tetragonal TlSe | r2SCAN and r2SCAN+rVV10 | highest LO frequency of the IR-active modes: 178 cm⁻¹
orthorhombic FeAlTiO₅ (Cmc2₁, No. 36) | r2SCAN+U and HSE06 | highest LO frequency of the IR-active modes: 894 cm⁻¹
orthorhombic Rb₂Li₅B₇O₁₄ (Ama2, No. 40) | r2SCAN | highest LO frequency of the IR-active modes: 1539 cm⁻¹
triclinic RbSO₄F (P1̄, No. 2) | r2SCAN | highest LO frequency of the IR-active modes: 1338 cm⁻¹
Sm3MnGaS7 (P63) | r2SCAN and HSE06 | highest LO frequency of the IR-active modes: 398 cm⁻¹
antifluorite K₂O (Fm3̄m, No. 225) | r2SCAN | highest LO frequency of the IR-active modes: 354 cm⁻¹
trirutile CoSb₂O₆ | r2SCAN+U and HSE06 | highest LO frequency of the IR-active modes: 789 cm⁻¹
half-Heusler ScPdBi | r2SCAN | highest LO frequency of the IR-active modes: 205 cm⁻¹
Ba3YbRu2O9 (P63/mmc) | PBEsol+U | highest LO frequency of the IR-active modes: 731 cm⁻¹
monoclinic C₄H₁₀Cl₂FeN₂ (C2/c, No. 15) | r2SCAN+rVV10 and HSE06 | highest LO frequency of the IR-active modes: 3346 cm⁻¹
α-Ge₃N₄ | r2SCAN | highest LO frequency of the IR-active modes: 909 cm⁻¹
rhombohedral SrLa₂ZrO₆ (R3, No. 146) | r2SCAN | highest LO frequency of the IR-active modes: 625 cm⁻¹